Simulation summary

Cs2 Mg1 Se3 Si1 Te1 in Cm, #8 | PBEsol+SOC | effective mass of electrons 0.58 m_0
Zr10MoW in P-1 | OFR2 | density of states N(E) averaged over approximately E_F ± 0.4 eV 1.332 states/eV per atom
calcite-type GaBO₃ | RS-DDH | calculated bandgap energy 7.17 eV
Hf1 Nb4 in C2/m, #12 | DFT-r2SCAN | V/N 18.8 Å³/atom
Cs4Mg2Cd2Sb3As in Fmm2, at 1 GPa | DFT-PBEsol | V/N 32.6 Å³/atom
Fe3 Ir4 V1 in I4/mmm, #139 | DFT-PBEsol (remark: not the ground state; doubtful: it relaxed to a cell whose proportions differ from the given one's by over 8%) | enthalpy of formation -0.21 eV/atom
Mg3 Rh4 V1 in R3̄m, #166 | vdW-DF3-opt1 (remark: doubtful: it includes the strain energy of another functional's geometry) | enthalpy of formation -0.51 eV/atom
Al1 Cu1 O1 Se1 in P4/nmm, #129 | DFT-HSE06 (remark: doubtful: it includes the strain energy of another functional's geometry) | enthalpy of formation -1.21 eV/atom
Cl1 H3 K2 Pd1 in Amm2, #38 | DFT-PBEsol | S-wave velocity of the polycrystalline material 1.841 km/s | Debye temperature Θ_D from the average sound velocity 228.3 K
C₂H₃AuClN in P2₁/m, #11, under an applied pressure of 1.5 GPa | SevenNet-l3i5+D3(BJ) (machine-learned potential) | lowest optical phonon frequency at Γ (imaginary shown as negative) 28.92 cm-1
Co3 Fe3 Ni2 in P4mm, #99, fixed Fe₃Co₃Pt₂ cell | DFT-r2SCAN | density of states N(E) averaged over approximately E_F ± 0.2 eV 0.649 states/eV per atom | spin polarization ratio near the Fermi energy -58.49 % | maximum atom-resolved spin moment 3.295 Bohr magnetons
Cs3SbBr6 in Fm-3m | r²SCAN+D4 | V/N 46.0 Å³/atom